Relaxed structures from a DFT study of these cases:
- a Ga vacancy with added 2 H near the interface of pseudomorphic Al0.25Ga0.75N on GaN(0001)
- a Ga vacancy near the interface of pseudomorphic Al0.25Ga0.75N on GaN(0001)

They can include metastable forms and reference structures, such as a clean host or a free molecule. Learned potentials proposed many of the starting structures, and made any amorphous part.

A periodic cell (Al20Ga139H2N160, charge +5), relaxed in r2SCAN:
321
Lattice="12.7344 0 0 0 11.0283 0 0 0 25.7721" pbc="T T T"
N 0.011 1.838 0.732
N 3.197 1.839 0.686
N 6.378 1.842 0.731
N 9.56 1.836 0.69
N 1.603 4.591 0.738
N 4.79 4.599 0.722
N 7.966 4.596 0.723
N 11.155 4.594 0.735
N 0.01 7.351 0.691
N 3.2 7.352 0.729
N 6.379 7.351 0.674
N 9.558 7.352 0.726
N 1.606 10.108 0.738
N 4.79 10.107 0.73
N 7.969 10.106 0.724
N 11.15 10.106 0.73
Ga 1.608 0.923 1.373
Ga 4.781 0.921 1.371
Ga 7.974 0.919 1.371
Ga 11.148 0.919 1.371
Ga 0.01 3.673 1.384
Ga 3.198 3.67 1.372
Ga 6.377 3.679 1.381
Ga 9.559 3.669 1.37
Ga 1.598 6.436 1.371
Ga 4.794 6.437 1.373
Ga 7.962 6.436 1.371
Ga 11.156 6.436 1.373
Ga 0.009 9.183 1.373
Ga 3.196 9.189 1.383
Ga 6.38 9.18 1.371
Ga 9.56 9.188 1.381
N 1.598 0.915 3.314
N 4.778 0.912 3.314
N 7.964 0.911 3.313
N 11.145 0.914 3.312
N 0.004 3.671 3.321
N 3.191 3.67 3.314
N 6.371 3.673 3.321
N 9.552 3.67 3.313
N 1.596 6.43 3.314
N 4.784 6.43 3.316
N 7.959 6.43 3.314
N 11.145 6.43 3.315
N 0.003 9.183 3.313
N 3.19 9.184 3.323
N 6.372 9.179 3.315
N 9.553 9.184 3.321
Ga 6.371 1.831 3.948
Ga 1.596 4.59 3.95
Ga 11.145 4.59 3.949
Ga 1.594 10.104 3.95
Ga 0.003 1.831 3.951
Ga 3.187 1.832 3.953
Ga 9.555 1.831 3.951
Ga 4.778 4.592 3.956
Ga 7.964 4.592 3.955
Ga 0.003 7.347 3.953
Ga 3.188 7.344 3.956
Ga 6.371 7.346 3.962
Ga 9.552 7.345 3.955
Ga 4.782 10.102 3.955
Ga 7.96 10.102 3.955
Ga 11.147 10.104 3.95
N 3.18 1.827 5.903
N 6.365 1.828 5.899
N 9.549 1.827 5.902
N 12.731 1.828 5.902
N 1.587 4.585 5.902
N 4.772 4.59 5.913
N 7.957 4.59 5.912
N 11.14 4.585 5.9
N 3.183 7.339 5.914
N 6.364 7.342 5.921
N 9.544 7.34 5.912
N 12.73 7.343 5.903
N 1.587 10.099 5.902
N 4.777 10.096 5.913
N 7.953 10.096 5.912
N 11.14 10.099 5.902
Ga 1.586 0.908 6.526
Ga 4.772 0.911 6.523
Ga 7.957 0.91 6.525
Ga 11.141 0.907 6.528
Ga 3.175 3.665 6.524
Ga 6.364 3.663 6.523
Ga 9.553 3.665 6.524
Ga 12.729 3.665 6.527
Ga 1.583 6.421 6.526
Ga 4.773 6.425 6.543
Ga 7.954 6.424 6.542
Ga 11.14 6.42 6.525
Ga 3.176 9.181 6.525
Ga 6.365 9.178 6.543
Ga 9.551 9.181 6.527
Ga 12.729 9.179 6.53
N 1.578 0.904 8.487
N 4.765 0.907 8.484
N 7.953 0.906 8.486
N 11.136 0.901 8.49
N 3.167 3.66 8.486
N 6.357 3.655 8.487
N 9.549 3.661 8.484
N 12.721 3.662 8.492
N 1.574 6.418 8.489
N 4.77 6.423 8.532
N 7.943 6.423 8.528
N 11.133 6.417 8.486
N 3.168 9.178 8.491
N 6.36 9.169 8.532
N 9.547 9.177 8.492
N 12.722 9.173 8.493
Ga 3.167 1.82 9.095
Ga 6.359 1.815 9.1
Ga 9.549 1.823 9.1
Ga 12.723 1.824 9.106
Ga 1.576 4.58 9.103
Ga 4.761 4.561 9.09
Ga 7.955 4.561 9.089
Ga 11.134 4.584 9.11
Ga 3.152 7.343 9.094
Ga 6.358 7.336 9.132
Ga 9.556 7.343 9.098
Ga 12.717 7.337 9.109
Ga 1.572 10.098 9.104
Ga 4.752 10.104 9.092
Ga 7.967 10.104 9.099
Ga 11.137 10.097 9.113
N 3.159 1.812 11.063
N 6.355 1.806 11.072
N 9.548 1.818 11.065
N 12.718 1.82 11.077
N 4.75 4.547 11.066
N 7.955 4.545 11.055
N 1.57 4.581 11.075
N 11.126 4.591 11.085
N 3.133 7.34 11.072
N 9.555 7.341 11.071
N 12.704 7.335 11.084
N 1.567 10.092 11.076
N 4.742 10.107 11.066
N 7.97 10.106 11.078
N 11.128 10.088 11.089
N 6.347 7.331 11.28
Ga 4.667 6.363 11.616
Ga 8.031 6.352 11.634
Ga 6.354 9.272 11.63
Ga 1.568 0.899 11.688
Ga 4.749 0.917 11.682
Ga 7.963 0.921 11.686
Ga 11.132 0.9 11.693
Ga 3.141 3.637 11.673
Ga 6.36 3.642 11.666
Ga 9.554 3.642 11.694
Ga 12.712 3.657 11.682
Ga 1.543 6.41 11.691
Ga 11.128 6.418 11.716
Ga 3.153 9.182 11.673
Ga 9.548 9.168 11.698
Ga 12.718 9.171 11.698
Al 6.344 7.324 13.516
N 6.352 3.643 13.623
N 12.709 3.661 13.65
N 7.919 6.397 13.64
N 3.164 9.172 13.645
N 1.601 0.911 13.667
N 4.725 0.909 13.668
N 7.985 0.919 13.671
N 11.101 0.909 13.67
N 3.145 3.608 13.652
N 9.546 3.617 13.655
N 1.514 6.432 13.678
N 4.747 6.412 13.667
N 11.106 6.449 13.73
N 9.53 9.147 13.69
N 12.718 9.132 13.678
N 6.355 9.163 13.665
Al 3.157 1.808 14.232
Ga 6.355 1.805 14.23
Al 9.554 1.826 14.249
Ga 4.75 4.534 14.173
Ga 3.132 7.34 14.212
Ga 4.752 10.086 14.234
Ga 7.956 10.102 14.241
Ga 12.718 1.82 14.257
Ga 1.562 4.571 14.251
Ga 7.952 4.557 14.297
Ga 11.117 4.573 14.269
Ga 9.457 7.314 14.288
Al 12.687 7.34 14.265
Ga 1.565 10.094 14.26
Ga 11.137 10.091 14.261
N 3.164 1.802 16.149
N 6.339 1.805 16.235
N 9.588 1.816 16.16
N 0.005 1.861 16.232
N 7.922 4.447 16.18
N 4.786 4.483 16.16
N 1.551 4.565 16.238
N 11.163 4.568 16.249
N 12.677 7.342 16.18
N 3.161 7.366 16.217
N 4.737 10.047 16.231
N 1.622 10.064 16.242
N 8.014 10.111 16.231
N 11.123 10.068 16.237
N 9.378 7.341 16.454
Al 6.4 3.621 16.658
Ga 4.528 6.212 16.725
Ga 1.577 0.898 16.827
Ga 4.733 0.926 16.811
Ga 11.16 0.916 16.83
Ga 7.999 0.985 16.803
Ga 3.131 3.607 16.812
Ga 9.516 3.682 16.788
Al 12.722 3.654 16.83
Ga 1.515 6.409 16.818
Ga 0.001 9.173 16.848
Al 3.164 9.169 16.823
Ga 11.149 6.372 16.894
Al 9.574 9.285 16.879
Ga 6.394 9.511 16.922
N 8.173 7.068 17.084
H 6.634 4.972 18.147
N 8.143 6.874 18.364
N 6.422 4.061 18.597
N 5.043 6.497 18.564
H 4.48 7.353 18.64
N 0.027 3.678 18.728
N 3.191 9.18 18.73
N 9.615 9.261 18.749
N 4.741 0.937 18.785
N 11.161 0.94 18.793
N 1.653 0.96 18.79
N 8.024 0.966 18.785
N 9.621 3.606 18.782
N 3.213 3.666 18.78
N 1.531 6.44 18.788
N 11.224 6.425 18.824
N 0.031 9.148 18.812
N 6.388 9.229 18.793
Al 6.519 7.445 19.322
Al 9.63 1.807 19.421
Ga 0.029 1.86 19.426
Al 3.189 1.859 19.426
Ga 1.586 4.58 19.434
Ga 4.736 4.618 19.448
Ga 11.201 4.574 19.449
Ga 9.731 7.444 19.428
Al 12.717 7.358 19.437
Ga 11.209 10.147 19.448
Ga 1.576 10.172 19.432
Ga 6.377 1.569 19.495
Ga 4.738 10.101 19.462
Ga 8.047 10.132 19.457
Ga 8.079 4.259 19.559
Ga 2.789 7.547 19.607
N 6.43 7.35 21.181
N 9.578 1.844 21.295
N 3.209 1.855 21.297
N 6.388 1.898 21.349
N 4.826 4.607 21.343
N 0.031 7.358 21.308
N 9.576 7.399 21.338
N 0.025 1.882 21.369
N 1.581 4.583 21.37
N 7.959 4.574 21.381
N 11.202 4.578 21.381
N 3.192 7.407 21.412
N 1.653 10.099 21.368
N 4.766 10.097 21.378
N 8.018 10.109 21.373
N 11.142 10.097 21.38
Ga 1.616 0.937 22.011
Ga 4.764 0.936 22.026
Ga 8.016 0.938 22.028
Ga 11.172 0.926 22.015
Al 0.026 3.672 22.011
Ga 3.19 3.675 22.014
Al 6.368 3.692 22.009
Ga 9.62 3.652 22.046
Ga 11.18 6.435 22.014
Ga 4.83 6.463 21.977
Ga 7.991 6.459 21.99
Ga 0.027 9.19 22.02
Al 3.2 9.229 22.044
Ga 6.401 9.189 21.99
Al 9.586 9.205 22.006
Ga 1.574 6.414 22.058
N 1.647 0.945 23.941
N 4.762 0.944 23.942
N 8.008 0.946 23.943
N 11.124 0.943 23.944
N 3.205 3.643 23.937
N 0.019 3.68 23.882
N 6.38 3.681 23.864
N 4.836 6.466 23.902
N 7.941 6.456 23.91
N 11.193 6.458 23.939
N 6.387 9.145 23.915
N 0.021 9.154 23.947
N 3.202 9.2 23.896
N 9.568 9.19 23.872
N 9.569 3.637 23.955
N 1.574 6.453 23.965
Ga 0.017 1.846 24.575
Al 3.199 1.843 24.58
Ga 6.384 1.85 24.578
Al 9.571 1.837 24.588
Ga 1.603 4.588 24.585
Ga 4.795 4.604 24.566
Ga 7.97 4.597 24.568
Ga 11.172 4.598 24.58
Al 0.013 7.36 24.587
Ga 3.205 7.363 24.573
Al 6.387 7.355 24.567
Ga 9.569 7.362 24.569
Ga 1.61 10.116 24.583
Ga 4.795 10.107 24.575
Ga 7.982 10.104 24.567
Ga 11.156 10.109 24.572

A periodic cell (Al20Ga139H2N160, charge +5), relaxed in r2SCAN:
321
Lattice="12.7344 0 0 0 11.0283 0 0 0 25.7721" pbc="T T T"
N 0.012 1.833 0.732
N 3.197 1.833 0.687
N 6.38 1.836 0.733
N 9.562 1.831 0.689
N 1.604 4.589 0.732
N 4.791 4.593 0.725
N 7.968 4.592 0.722
N 11.156 4.59 0.733
N 0.012 7.346 0.682
N 3.201 7.348 0.724
N 6.381 7.346 0.671
N 9.559 7.347 0.72
N 1.608 10.102 0.731
N 4.79 10.1 0.724
N 7.97 10.101 0.72
N 11.151 10.101 0.726
Ga 1.609 0.916 1.367
Ga 4.781 0.914 1.366
Ga 7.976 0.913 1.367
Ga 11.149 0.914 1.367
Ga 0.012 3.67 1.378
Ga 3.197 3.666 1.367
Ga 6.379 3.674 1.378
Ga 9.561 3.666 1.365
Ga 1.599 6.433 1.364
Ga 4.795 6.433 1.367
Ga 7.964 6.432 1.365
Ga 11.159 6.433 1.365
Ga 0.011 9.178 1.363
Ga 3.197 9.183 1.377
Ga 6.38 9.175 1.365
Ga 9.561 9.183 1.373
N 1.601 0.915 3.309
N 4.781 0.912 3.31
N 7.967 0.912 3.309
N 11.148 0.914 3.309
N 0.007 3.671 3.316
N 3.193 3.671 3.311
N 6.374 3.674 3.319
N 9.555 3.67 3.309
N 1.599 6.431 3.309
N 4.786 6.431 3.312
N 7.962 6.431 3.31
N 11.149 6.431 3.308
N 0.007 9.184 3.306
N 3.192 9.184 3.319
N 6.374 9.18 3.31
N 9.556 9.184 3.315
Ga 0.006 1.832 3.944
Ga 3.19 1.833 3.945
Ga 6.374 1.831 3.941
Ga 9.558 1.832 3.944
Ga 1.599 4.591 3.942
Ga 4.781 4.593 3.949
Ga 7.967 4.593 3.948
Ga 11.149 4.591 3.941
Ga 0.006 7.349 3.944
Ga 3.191 7.345 3.949
Ga 9.556 7.346 3.946
Ga 1.596 10.105 3.942
Ga 4.785 10.103 3.947
Ga 7.964 10.102 3.947
Ga 11.15 10.104 3.942
Ga 6.374 7.348 3.954
N 0.002 1.833 5.898
N 3.184 1.834 5.898
N 6.37 1.833 5.894
N 9.555 1.832 5.896
N 1.593 4.591 5.896
N 4.777 4.596 5.908
N 7.963 4.595 5.906
N 11.147 4.592 5.893
N 0.001 7.35 5.897
N 3.188 7.345 5.909
N 6.369 7.349 5.915
N 9.55 7.346 5.904
N 1.591 10.105 5.897
N 4.782 10.103 5.906
N 7.958 10.102 5.905
N 11.146 10.104 5.896
Ga 1.591 0.915 6.519
Ga 4.776 0.918 6.514
Ga 7.963 0.917 6.514
Ga 11.146 0.913 6.52
Ga 0.001 3.671 6.52
Ga 3.18 3.671 6.517
Ga 6.37 3.669 6.514
Ga 9.56 3.67 6.514
Ga 1.587 6.427 6.517
Ga 4.778 6.432 6.534
Ga 7.96 6.431 6.53
Ga 11.146 6.427 6.516
Ga 0 9.186 6.522
Ga 3.18 9.189 6.515
Ga 6.37 9.186 6.533
Ga 9.556 9.188 6.517
N 1.585 0.916 8.483
N 4.769 0.919 8.477
N 7.96 0.917 8.477
N 11.144 0.911 8.483
N 3.175 3.672 8.482
N 6.366 3.666 8.481
N 9.56 3.67 8.475
N 12.73 3.672 8.487
N 1.578 6.427 8.481
N 4.777 6.436 8.526
N 7.952 6.435 8.516
N 11.14 6.427 8.478
N 3.173 9.193 8.482
N 6.366 9.184 8.523
N 9.554 9.188 8.483
N 12.729 9.184 8.488
Ga 3.174 1.833 9.089
Ga 6.366 1.823 9.086
Ga 9.556 1.833 9.089
Ga 12.729 1.835 9.099
Ga 1.583 4.591 9.097
Ga 4.769 4.574 9.079
Ga 7.967 4.575 9.072
Ga 11.143 4.595 9.101
Ga 12.723 7.348 9.101
Ga 3.154 7.358 9.077
Ga 6.369 7.352 9.116
Ga 9.565 7.355 9.086
Ga 1.578 10.111 9.098
Ga 4.757 10.117 9.082
Ga 7.975 10.117 9.088
Ga 11.143 10.107 9.105
N 7.974 4.563 11.036
N 3.167 1.833 11.065
N 6.363 1.816 11.059
N 9.557 1.831 11.055
N 12.725 1.835 11.073
N 1.582 4.595 11.075
N 4.764 4.568 11.061
N 11.14 4.606 11.077
N 12.711 7.349 11.078
N 3.131 7.363 11.052
N 9.565 7.357 11.059
N 1.572 10.11 11.072
N 4.745 10.127 11.059
N 7.98 10.124 11.067
N 11.134 10.102 11.082
N 6.364 7.357 11.255
Ga 6.385 3.654 11.632
Ga 4.678 6.403 11.574
Ga 8.041 6.369 11.617
Ga 6.362 9.298 11.613
Ga 1.575 0.916 11.683
Ga 4.756 0.935 11.678
Ga 7.973 0.936 11.678
Ga 11.139 0.912 11.686
Ga 3.156 3.658 11.666
Ga 9.569 3.655 11.68
Ga 12.722 3.67 11.677
Ga 1.55 6.427 11.684
Ga 11.134 6.433 11.708
Ga 3.158 9.199 11.665
Ga 9.554 9.181 11.69
Ga 12.723 9.184 11.69
Al 6.359 7.36 13.49
N 9.565 3.627 13.639
N 6.388 3.66 13.588
N 12.724 3.675 13.648
N 7.923 6.415 13.623
N 4.753 6.473 13.604
N 3.168 9.189 13.637
N 6.36 9.194 13.649
N 1.611 0.935 13.668
N 4.728 0.937 13.671
N 7.989 0.939 13.664
N 11.108 0.92 13.665
N 3.189 3.652 13.672
N 1.52 6.445 13.676
N 11.107 6.464 13.721
N 12.721 9.144 13.67
N 9.531 9.162 13.682
Ga 4.821 4.625 14.046
Al 3.163 1.84 14.226
Ga 6.362 1.831 14.224
Al 9.56 1.838 14.244
Ga 1.578 4.588 14.24
Ga 3.138 7.356 14.211
Ga 1.569 10.106 14.248
Ga 4.754 10.107 14.228
Ga 7.959 10.121 14.236
Ga 12.721 1.832 14.254
Ga 7.98 4.575 14.28
Ga 11.125 4.59 14.257
Ga 9.457 7.331 14.289
Al 12.687 7.352 14.26
Ga 11.139 10.101 14.257
H 4.278 3.847 15.98
N 4.956 4.602 16.093
N 3.15 1.823 16.161
N 6.337 1.839 16.232
N 9.587 1.816 16.156
N 0.001 1.865 16.236
N 7.975 4.474 16.158
N 1.495 4.578 16.237
N 11.147 4.588 16.237
N 12.655 7.344 16.174
N 3.132 7.369 16.201
N 1.614 10.053 16.226
N 4.73 10.073 16.218
N 8.002 10.122 16.225
N 11.115 10.069 16.231
N 9.357 7.359 16.451
Al 6.5 3.64 16.684
Ga 1.542 0.846 16.839
Ga 4.74 0.944 16.828
Ga 11.15 0.908 16.834
Ga 7.995 0.985 16.804
Ga 9.529 3.679 16.79
Al 12.65 3.66 16.834
Ga 1.479 6.433 16.848
Al 3.166 9.177 16.831
Ga 12.721 9.169 16.85
Ga 4.402 6.222 16.91
Ga 11.12 6.388 16.902
Al 9.562 9.286 16.875
Ga 6.383 9.51 16.915
Ga 2.743 3.444 17.037
N 8.127 7.099 17.075
H 6.582 5.003 18.225
N 8.07 6.896 18.34
N 6.433 4.046 18.593
N 0.026 3.672 18.728
N 4.814 6.458 18.729
N 3.185 9.189 18.716
N 9.604 9.252 18.744
N 1.648 0.937 18.793
N 4.738 0.945 18.79
N 11.158 0.929 18.792
N 8.017 0.955 18.783
N 9.625 3.596 18.781
N 1.582 6.448 18.795
N 11.233 6.432 18.829
N 0.023 9.144 18.802
N 6.364 9.22 18.78
N 3.177 3.63 18.851
Al 6.345 7.427 19.314
Ga 0.027 1.845 19.435
Al 9.627 1.792 19.423
Al 0.04 7.361 19.442
Ga 3.156 7.393 19.441
Ga 9.707 7.431 19.42
Ga 1.598 10.108 19.434
Ga 4.719 10.094 19.447
Ga 11.205 10.13 19.447
Ga 6.374 1.548 19.514
Al 3.179 1.811 19.474
Ga 1.552 4.617 19.483
Ga 4.737 4.607 19.472
Ga 11.196 4.579 19.455
Ga 8.029 10.103 19.454
Ga 8.083 4.235 19.569
N 6.411 7.334 21.18
N 3.202 1.831 21.325
N 9.573 1.834 21.295
N 0.027 7.349 21.309
N 9.568 7.386 21.33
N 0.023 1.874 21.373
N 6.386 1.878 21.361
N 1.574 4.578 21.395
N 4.822 4.57 21.363
N 7.953 4.558 21.385
N 11.199 4.568 21.383
N 3.214 7.386 21.359
N 1.647 10.086 21.369
N 4.762 10.087 21.366
N 8.01 10.094 21.368
N 11.136 10.087 21.377
Ga 1.606 0.911 22.02
Ga 4.761 0.91 22.038
Ga 8.015 0.919 22.03
Ga 11.168 0.914 22.015
Ga 9.617 3.642 22.049
Al 0.021 3.665 22.021
Ga 3.185 3.659 22.027
Al 6.364 3.672 22.02
Ga 1.604 6.439 22.024
Ga 4.814 6.446 21.985
Ga 11.181 6.431 22.007
Ga 7.978 6.453 21.977
Ga 0.024 9.178 22.015
Al 3.195 9.187 22.008
Ga 6.39 9.171 21.983
Al 9.58 9.191 21.999
N 1.643 0.933 23.946
N 4.761 0.932 23.949
N 8.009 0.934 23.944
N 11.123 0.934 23.942
N 3.202 3.632 23.947
N 0.016 3.67 23.888
N 6.381 3.667 23.873
N 7.939 6.446 23.902
N 11.192 6.449 23.934
N 1.578 6.45 23.946
N 4.836 6.45 23.911
N 0.018 9.146 23.943
N 6.384 9.134 23.91
N 3.201 9.184 23.875
N 9.566 9.181 23.866
N 9.568 3.628 23.956
Ga 0.016 1.837 24.575
Al 3.196 1.832 24.582
Ga 6.384 1.837 24.58
Al 9.571 1.828 24.586
Ga 1.602 4.589 24.576
Ga 4.795 4.593 24.568
Ga 7.969 4.59 24.565
Ga 11.17 4.592 24.578
Al 6.387 7.344 24.563
Al 0.017 7.35 24.574
Ga 3.205 7.354 24.566
Ga 9.567 7.352 24.561
Ga 1.613 10.1 24.573
Ga 4.789 10.091 24.567
Ga 7.979 10.092 24.561
Ga 11.155 10.099 24.566

A periodic cell (Al20Ga139H2N160, charge +1), relaxed in HSE06:
321
Lattice="12.7344 0 0 0 11.0283 0 0 0 25.7721" pbc="T T T"
N -0.001 1.841 0.715
N 3.182 1.838 0.671
N 6.366 1.84 0.717
N 9.55 1.838 0.672
N 1.589 4.594 0.716
N 4.776 4.594 0.717
N 7.956 4.595 0.716
N 11.143 4.594 0.717
N -0.001 7.353 0.672
N 3.182 7.354 0.716
N 6.366 7.352 0.671
N 9.549 7.354 0.716
N 1.593 10.108 0.715
N 4.772 10.108 0.717
N 7.96 10.108 0.717
N 11.14 10.108 0.716
Ga 1.595 0.922 1.341
Ga 4.769 0.922 1.342
Ga 7.963 0.922 1.343
Ga 11.137 0.922 1.342
Ga 3.182 3.67 1.342
Ga 9.55 3.671 1.342
Ga 1.585 6.436 1.342
Ga 4.779 6.436 1.342
Ga 7.953 6.436 1.343
Ga 11.146 6.436 1.342
Ga -0.001 9.185 1.342
Ga 6.366 9.185 1.342
Ga -0.001 3.676 1.355
Ga 6.366 3.676 1.355
Ga 3.182 9.191 1.355
Ga 9.55 9.191 1.355
N 1.592 0.92 3.296
N 4.772 0.92 3.297
N 7.96 0.92 3.297
N 11.139 0.92 3.296
N 3.182 3.674 3.296
N 6.366 3.677 3.305
N 9.549 3.675 3.297
N 12.733 3.676 3.304
N 1.588 6.435 3.296
N 4.776 6.435 3.297
N 7.956 6.435 3.297
N 11.143 6.435 3.297
N 3.182 9.19 3.304
N 6.366 9.188 3.297
N 9.549 9.19 3.305
N 12.733 9.188 3.296
Ga -0.001 1.837 3.932
Ga 3.182 1.838 3.935
Ga 6.366 1.837 3.933
Ga 9.55 1.839 3.936
Ga 1.591 4.596 3.932
Ga 4.773 4.596 3.933
Ga 7.959 4.596 3.933
Ga 11.14 4.596 3.933
Ga 3.182 7.351 3.932
Ga 6.366 7.352 3.937
Ga 9.55 7.351 3.933
Ga 12.733 7.353 3.936
Ga 1.589 10.11 3.932
Ga 4.775 10.11 3.933
Ga 7.957 10.11 3.933
Ga 11.142 10.11 3.933
N 3.182 1.838 5.89
N 6.366 1.838 5.889
N 9.55 1.839 5.891
N 12.733 1.838 5.888
N 1.59 4.596 5.888
N 4.774 4.596 5.89
N 7.958 4.596 5.89
N 11.141 4.596 5.89
N 3.182 7.352 5.889
N 6.366 7.352 5.892
N 9.549 7.352 5.89
N 12.733 7.353 5.891
N 1.59 10.11 5.888
N 4.775 10.11 5.889
N 7.957 10.11 5.89
N 11.142 10.11 5.889
Ga 1.59 0.919 6.521
Ga 4.774 0.919 6.521
Ga 7.957 0.92 6.521
Ga 11.142 0.919 6.521
Ga 3.181 3.676 6.52
Ga 6.366 3.676 6.521
Ga 9.549 3.677 6.522
Ga 12.733 3.676 6.521
Ga 1.59 6.433 6.521
Ga 4.773 6.433 6.522
Ga 7.958 6.433 6.523
Ga 11.141 6.433 6.522
Ga -0.001 9.191 6.521
Ga 3.182 9.191 6.52
Ga 6.366 9.191 6.522
Ga 9.55 9.191 6.521
N 1.59 0.919 8.479
N 4.774 0.92 8.478
N 7.958 0.92 8.478
N 11.142 0.92 8.479
N 3.181 3.676 8.478
N 6.366 3.676 8.482
N 9.549 3.677 8.481
N 12.733 3.676 8.481
N 1.59 6.433 8.478
N 4.774 6.433 8.481
N 7.958 6.433 8.483
N 11.14 6.434 8.481
N -0.001 9.191 8.479
N 3.181 9.191 8.479
N 6.366 9.191 8.481
N 9.55 9.19 8.482
Ga -0.001 1.837 9.11
Ga 3.181 1.838 9.107
Ga 6.365 1.836 9.109
Ga 9.55 1.838 9.107
Ga 1.591 4.596 9.11
Ga 4.771 4.594 9.107
Ga 7.959 4.595 9.111
Ga 11.141 4.596 9.11
Ga -0.001 7.353 9.107
Ga 3.18 7.352 9.107
Ga 6.365 7.352 9.108
Ga 9.55 7.352 9.111
Ga 1.589 10.111 9.11
Ga 4.773 10.111 9.107
Ga 7.958 10.112 9.107
Ga 11.144 10.111 9.109
N 0 1.836 11.071
N 3.181 1.838 11.065
N 6.365 1.833 11.07
N 9.55 1.838 11.066
N 1.592 4.597 11.071
N 4.769 4.593 11.067
N 7.959 4.596 11.077
N 11.14 4.597 11.072
N -0.001 7.353 11.066
N 3.179 7.351 11.068
N 6.366 7.352 11.072
N 9.55 7.351 11.077
N 1.589 10.111 11.071
N 4.774 10.112 11.068
N 7.958 10.114 11.067
N 11.146 10.112 11.07
Ga 1.592 0.92 11.703
Ga 4.769 0.92 11.701
Ga 7.96 0.922 11.701
Ga 11.142 0.922 11.701
Ga 0 3.676 11.691
Ga 3.179 3.672 11.702
Ga 6.36 3.672 11.686
Ga 9.553 3.672 11.699
Ga 1.588 6.434 11.701
Ga 4.768 6.43 11.688
Ga 7.957 6.434 11.696
Ga 11.148 6.434 11.699
Ga 0 9.189 11.703
Ga 3.181 9.19 11.69
Ga 6.365 9.197 11.688
Ga 9.552 9.197 11.686
N 6.36 3.672 13.641
N 12.732 3.678 13.645
N 3.184 9.188 13.645
N 9.552 9.197 13.641
N 1.62 0.936 13.668
N 4.741 0.935 13.667
N 7.988 0.938 13.669
N 11.113 0.939 13.667
N 3.18 3.64 13.669
N 9.55 3.641 13.668
N 1.561 6.449 13.667
N 4.797 6.443 13.654
N 7.931 6.449 13.688
N 11.174 6.452 13.668
N 0.001 9.156 13.668
N 6.369 9.165 13.654
Ga 7.953 4.584 14.246
Al 6.358 7.356 14.195
Ga 9.558 7.363 14.246
Ga 0.001 1.841 14.279
Al 3.18 1.837 14.266
Ga 6.362 1.833 14.275
Al 9.553 1.836 14.264
Ga 1.588 4.594 14.279
Ga 4.771 4.59 14.275
Ga 11.144 4.595 14.276
Al 0.004 7.354 14.264
Ga 3.18 7.352 14.275
Ga 1.594 10.109 14.28
Ga 4.771 10.109 14.275
Ga 7.962 10.112 14.275
Ga 11.148 10.115 14.276
N 6.169 7.465 16.093
N 3.179 1.836 16.165
N 9.553 1.835 16.165
N 0.003 1.878 16.24
N 6.358 1.854 16.238
N 7.911 4.466 16.216
N 1.558 4.579 16.24
N 4.798 4.568 16.241
N 11.169 4.581 16.242
N 0.004 7.356 16.164
N 3.177 7.383 16.239
N 9.64 7.457 16.216
N 1.626 10.091 16.241
N 4.742 10.092 16.238
N 7.996 10.098 16.241
N 11.128 10.107 16.238
H 7.873 5.42 16.563
H 8.795 7.013 16.563
Ga 1.597 0.921 16.846
Ga 4.755 0.92 16.846
Ga 7.966 0.931 16.848
Ga 11.147 0.931 16.845
Al 0.003 3.675 16.842
Ga 3.168 3.659 16.847
Ga 1.58 6.434 16.846
Ga 0.008 9.187 16.846
Al 3.183 9.187 16.842
Al 6.32 3.63 16.853
Ga 9.58 3.645 16.855
Ga 4.736 6.4 16.871
Ga 11.187 6.426 16.855
Ga 6.376 9.237 16.871
Al 9.572 9.252 16.853
N 6.358 3.668 18.737
N 12.731 3.679 18.734
N 3.183 9.188 18.735
N 9.554 9.201 18.737
N 1.623 0.938 18.802
N 4.738 0.938 18.803
N 7.991 0.938 18.805
N 11.112 0.94 18.802
N 3.181 3.639 18.804
N 9.554 3.634 18.803
N 4.799 6.447 18.809
N 1.558 6.45 18.802
N 11.181 6.452 18.803
N 0.001 9.153 18.803
N 6.366 9.162 18.81
N 7.928 6.45 19.04
Ga 0.002 1.848 19.414
Al 3.178 1.838 19.413
Ga 6.361 1.833 19.42
Al 9.555 1.829 19.415
Ga 7.95 4.53 19.43
Ga 1.582 4.59 19.415
Ga 4.774 4.584 19.426
Ga 11.153 4.589 19.421
Al 0.008 7.356 19.415
Ga 3.169 7.363 19.419
Al 6.31 7.384 19.431
Ga 9.603 7.392 19.43
Ga 1.598 10.108 19.413
Ga 4.756 10.113 19.419
Ga 7.969 10.111 19.426
Ga 11.148 10.115 19.418
N 3.182 1.838 21.299
N 9.55 1.838 21.3
N 0 7.353 21.299
N 6.36 7.356 21.309
N -0.001 1.876 21.368
N 6.365 1.873 21.37
N 1.558 4.577 21.368
N 4.806 4.575 21.373
N 7.925 4.569 21.378
N 11.173 4.577 21.37
N 3.182 7.389 21.37
N 9.556 7.393 21.378
N 1.624 10.091 21.367
N 4.742 10.091 21.37
N 7.991 10.092 21.374
N 11.111 10.092 21.369
Ga 1.598 0.923 21.978
Ga 4.763 0.924 21.982
Ga 7.966 0.926 21.984
Ga 11.137 0.925 21.981
Al 0.001 3.675 21.98
Ga 3.178 3.665 21.981
Al 6.36 3.671 21.987
Ga 9.556 3.663 21.987
Ga 1.582 6.436 21.981
Ga 4.774 6.433 21.987
Ga 7.95 6.438 21.982
Ga 11.157 6.435 21.986
Ga 0.001 9.182 21.98
Al 3.181 9.191 21.981
Ga 6.365 9.19 21.988
Al 9.553 9.198 21.987
N 1.625 0.939 23.93
N 4.74 0.939 23.932
N 7.992 0.94 23.933
N 11.107 0.939 23.931
N 3.182 3.636 23.932
N 9.55 3.636 23.934
N 6.365 3.676 23.872
N 12.733 3.676 23.869
N 1.556 6.453 23.932
N 4.808 6.452 23.934
N 7.924 6.453 23.93
N 11.176 6.453 23.934
N -0.001 9.151 23.931
N 3.183 9.19 23.869
N 6.366 9.152 23.934
N 9.55 9.191 23.872
Ga -0.001 1.843 24.538
Al 3.182 1.838 24.548
Ga 6.365 1.842 24.541
Al 9.55 1.837 24.55
Ga 1.586 4.593 24.539
Ga 4.777 4.591 24.542
Ga 7.953 4.592 24.541
Ga 11.147 4.592 24.541
Al 0 7.353 24.549
Ga 3.181 7.358 24.541
Al 6.366 7.352 24.549
Ga 9.55 7.358 24.541
Ga 1.595 10.107 24.538
Ga 4.768 10.107 24.541
Ga 7.963 10.108 24.542
Ga 11.139 10.108 24.54
